Calculated properties

The etch step Cl2(g) → Cl (on a further Si and its neighbour Si) + Cl (on the site's own Si), with the surface's Si-Si parted (the first reaction of Cl2 near the Si-Si chain bond of (*Si)(*SiF)2SiF) on F/Si(110) at a coverage of one F on every top-layer Si atom (in-plane cell area of 1.25 nm²) was studied in r²SCAN+rVV10 (remark: so low a frequency is only rough), where its lower bound on the imaginary frequency of the transition state equals 49 cm⁻¹.

The etch step (*O)2SiF2 + CF4(g) → (*O)SiF3 + *OCF3 (CF4 breaking the Si-O back bond; once the site has reacted with 1 HF) on SiO₂ (amorphous, F coverage 4.1 nm⁻²) (1.45 nm² slab cell, reaction at the Si with starting bonds of 1.56 and 1.57 Å to F and 1.60 and 1.60 Å to O, of which the 1.60 Å one is cleaved) was studied in r²SCAN+rVV10 (remark: one patch of a glass that a learned potential made; one site of one small amorphous model; the surface is metastable, as it has a lower form; so low a frequency is only rough), where its lower bound on the imaginary frequency of the transition state equals 191 cm⁻¹.

The reaction O-Si(OEt)3* + H2O → O-Si(OH)(OEt)2* + EtOH (co-reactant's ligand exchange; following O-H* + Si(OEt)4 → O-Si(OEt)3* + EtOH; the grafted Si is bonded to one O of the surface) on hydroxylated α-Al₂O₃(0001) surface with 15.3 nm⁻² of bridging OH (simulation cell of area 1.37 nm²) was studied in r²SCAN+rVV10 (remark: so low a frequency is only rough), where its lower bound on the imaginary frequency of the transition state equals 138 cm⁻¹.

Within r²SCAN+rVV10, the etch step (*Ge)2(*GeH)GeBr + HF(g) → (*Ge)2GeBrF + *GeH2 (HF breaking the Ge-Ge dimer bond) on germanium (100) surface in the 2×1 reconstruction with one hydrogen atom at each end of every dimer (in-plane cell area of 1.28 nm²) (remark: so low a frequency is only rough) is found to have a lower bound on the imaginary frequency of the transition state of 196 cm⁻¹.